Simulation summary

| Formula | System | Theory | Remark | BE(Pt 4f7/2) relative to the Fermi edge with single-line experimental calibration [eV] | Pt 4f7/2 binding energy shift relative to the substrate peak [eV] |
|---|---|---|---|---|---|
| bare (111)-oriented platinum surface | surface Pt atom (bonded to H and 9 Pt; level with the adsorbate-free surface's top heavy atom; one of 2 alike) beside reacted SiH(NMe2)3 (split into C6H18N3Si (on Pt) and H (on Pt)), θ = 0.94 nm⁻² | PBEsol ΔSCF on r2SCAN+rVV10 geometries | its lab check passed, but had no case like this; other products may be lower | 70.87 | -0.19 |